First-principles data

formula	functional	remark	ΔZPVE on adsorption [eV]	Bader charge on the adsorbate (net) [e]	ΔΦ_ads at an area of 1.01 nm² per adsorbate [eV]	highest-frequency harmonic mode of the adsorbate [cm⁻¹]
O2 adsorbed on Al/Ru-terminated RuAl(110)	rev-vdW-DF2	some starts fell apart, so it may be short-lived	0.04	-0.78	0.37	678